Within HSE06 hybrid DFT, MoAl<sub>5</sub> [C2/c] is found to have a density of states within about 0.4 eV of the Fermi level of 0.214 states/eV per atom.
SrCoZnP [P4/nmm] was studied in HSE06 hybrid DFT (remark: doubtful: it includes the strain energy of another functional's geometry), where its energy of formation equals -0.45 eV/atom.